DFT results

transition-state theory on ωB97M-V//r²SCAN+rVV10 run on amorphous SiO2 with 4.1 OH per nm², reaction [C4H10O2Si]H* + MoO2Cl2 → [C4H10O2Si]MoO2Cl* + HCl at a full inhibitor layer of butyltrihydroxysilane (bound by Si(nBu)(OH)3 + H* → SiC4H11O2* + H2O; 2.8 per nm²), less one molecule per cell,, 1.45 nm² cell, gas at 10 Pa (remark: not checked against measurements; an unconfirmed saddle; one patch of a glass that a learned potential made; the separated products may be too high; the slab has a lower form; with estimated vibrations) finished: log10 of the net rate per site in s⁻¹ at 250 °C, ignoring competing reactions = 1.4, log10 of the net rate per site in s⁻¹ at 400 °C, ignoring competing reactions = 0.8, log10 of the net rate per site in s⁻¹ at 550 °C, ignoring competing reactions = 0.5